Calculated properties

The point defect Au$_{\mathrm{Mo}}$ in Mo$_2$C (dimolybdenum carbide) [Pbcn] (Δμ$_i$ ≤ 0 and vacancy E$_f$ ≥ 0 as the only bounds on the rich limits, no limits from other compounds) was studied in DFT (r2SCAN) (remark: not checked against measurements), where its solution energy (Mo-rich, Au from bulk Au) equals 2.91 eV and its solution energy (C-rich, Au from bulk Au) equals 2.65 eV.
Within HSE06 on r2SCAN geometries, ZnO (hexagonal, P63mc) with 6.25% Pb occupancy on the Zn site (2.6×10²¹ cm⁻³) (non-SOC calculation, ordered array of neutral impurities, host at its undoped r2SCAN lattice constants) (remark: not checked against measurements) is found to have a shift of the valence band edge on doping (aligned at the host's cores) of 0.055 eV, a spectral weight kept by the valence band edge of 79 % and a share of the valence band edge on Pb of 0.1 %.
Within rev-vdW-DF2//r2SCAN+rVV10, the reaction F(g) → F(surface) on clean ZrN(100) surface after uptake of 9.5 F atoms/nm² (cell area 0.84 nm²) (remark: not checked against measurements; a rebuilt layer, which a real surface needn't reach) is found to have a mean reaction energy (from zero up to this coverage) of -5.77 eV.
Within optB88-vdW//rev-vdW-DF2, RhCl(CO)2 adsorbed on Al/Rh-terminated RhAl(110) precovered with 5.9 CH3 per nm² (1.01 nm² cell) (remark: the same calculation in rev-vdW-DF2 missed its lab check on clean surfaces; it may split as it lands) is found to have an adsorption energy (negative if bound) of -2.66 eV.